DFT results

According to ωB97X-D3(BJ), the gas-phase ligand exchange Ir(acac)(cod) + Al(CH3)3 → Ir(CH3)(cod) + Al(acac)(CH3)2 (acac: acetylacetonate, cod: 1,5-cyclooctadiene) has a relative entropy ΔS of the singlet TS in step 1 of 2 at 298 K and 1 bar (separated reactants as zero) of -203.7 J/(mol K) and a change in zero-point energy from the free reactants to the transition state of step 1 of 2 on the singlet surface of 5.6 kJ/mol.
According to ωB97X-D3(BJ), the gas-phase protolysis Ru(C2H5)Cp(CO)2 + CH3OH → Ru(CH3O)Cp(CO)2 + C2H6 has a relative entropy ΔS of the singlet TS in step 2 of 2 at 298 K and 1 bar (separated reactants as zero) of -141.3 J/(mol K) and a change in zero-point energy from the free reactants to the transition state of step 2 of 2 on the singlet surface of 1.8 kJ/mol.